DFT results

PBEsol on HSE06 geometries predicts that La on Zr's site next to Nb on Zr's site in monoclinic ZrO2 in P21/c (charge +1, spin 1/2, about C1 symmetry, nucleus: Zr with 7 O at 2.03 to 2.26 Å, 2.26 Å from the atom with the most spin) (remark: a lower, rearranged state exists) has a quadrupole coupling eQVzz/h of ⁹¹Zr of -25.4 MHz and a net spin on the atom (in its Voronoi cell) of -0.004 electrons.
DFT-HSE06 predicts that the (F_O + Ti_Hf) complex in HfO4Zr in Pc, no. 7 (polar orthorhombic phase, Hf and Zr in alternate (001) planes, charge -1, spin 1, on the O site with 2 Hf and 1 Zr at a mean 2.11 Å, about C1 symmetry, nucleus: Zr with 7 O at 2.05 to 2.26 Å, 3.89 Å from the atom with the most spin) (remark: not checked against measurements; the sign means little, as η is near 1) has a quadrupole coupling eQVzz/h of ⁹¹Zr of 15.5 MHz and a field-gradient asymmetry η of 0.97.